(10-11) CuNi3 surface (No. 187), terminated by Ni over Cu and, on the other side, terminated by Ni over Ni and Cu; DFT-r2SCAN; average surface energy: 2.12 J m⁻²; average isotropic surface stress (positive = tensile): 1.8 N/m
Ca3RuO6 (R-3), (10-11) surface, ending in CaO over O and, on the other side, ending in O over Ca; DFT-r2SCAN; average surface energy: 0.99 J m⁻²; average isotropic surface stress (positive = tensile): -0.3 N/m
Nb3Au (Pm-3n), (110) surface, ending in Au over Nb and, on the other side, ending in Nb over Nb and Nb; DFT-r2SCAN; average surface energy: 2.52 J m⁻²; average isotropic surface stress (positive = tensile): 2.1 N/m
(001) In2Te3 surface (No. 9), terminated by a half layer of In over Te and, on the other side, terminated by a half layer of In over 2 Te; r²SCAN+rVV10; average surface energy: 0.56 J m⁻²; average isotropic surface stress (positive = tensile): 0.4 N/m
(0001) Ca3In3IrSn2 surface (No. 189), terminated by Ca3Ir over In3Sn2 and, on the other side, terminated by In3Sn2 over Ca3Ir; DFT-r2SCAN; average surface energy: 0.99 J m⁻²; average isotropic surface stress (positive = tensile): -0.3 N/m
(110) Fe4PtW surface (No. 216), terminated by WFe2Pt over 2 Fe and, on the other side, terminated by 2 Fe over WFe2Pt; DFT-r2SCAN; average surface energy: 2.52 J m⁻²; average isotropic surface stress (positive = tensile): 2.4 N/m
(21-30) stillwellite-type BO5PSr surface, terminated by O (out of BO2) over O (out of BO3), SrPO2 (out of Sr2BP2O2), O, SrP (out of SrPO), BO (out of BO2), O, 2 O (out of 3 O), O, BO3, SrBPO2 (out of Sr2BP2O2), O, SrP (out of SrPO) and BO2 and, on the other side, terminated by O (out of SrPO) over O, SrP (out of Sr2BP2O2), O (out of 3 O), O (out of BO2), O (out of SrPO), O, SrBP (out of Sr2BP2O2), BO2 (out of BO3), O, 3 O, O, BO (out of BO2) and SrPO; DFT-r2SCAN; average surface energy: 0.80 J m⁻²; occupied surface-state level above the bulk VBM: 0.41 eV; unoccupied surface-state depth (Ec − Ess): 0.71 eV; average isotropic surface stress (positive = tensile): 1.2 N/m
Mn5Co (Cmmm), (001) surface, ending in 3 Mn over Mn2Co and, on the other side, ending in Mn2Co over 3 Mn; DFT-r2SCAN; average surface energy: 1.80 J m⁻²; average isotropic surface stress (positive = tensile): 0.8 N/m
Zr2Ti2GeSi (P4mm), (101) surface, ending in Ti over GeSi, Ti and Zr and, on the other side, ending in Zr over Zr and Ti; DFT-r2SCAN; average surface energy: 2.31 J m⁻²; average isotropic surface stress (positive = tensile): 1.1 N/m
(110) thiospinel CoRh2S4 surface (No. 227), terminated by CoRhS2 over S and, on the other side, terminated by S over Rh; DFT-r2SCAN; average surface energy: 1.14 J m⁻²; average isotropic surface stress (positive = tensile): 0.3 N/m
(101) HgSe3Zn2 surface (No. 9), terminated by Se over HgZn2Se; r²SCAN+rVV10; average surface energy: 0.46 J m⁻²; average isotropic surface stress (positive = tensile): 0.4 N/m
BiTi8O7 (Cmmm), (010) surface, ending in BiTi2O over 2 O and, on the other side, ending in 2 O over 2 Ti; DFT-r2SCAN; average surface energy: 0.86 J m⁻²; average isotropic surface stress (positive = tensile): 1.3 N/m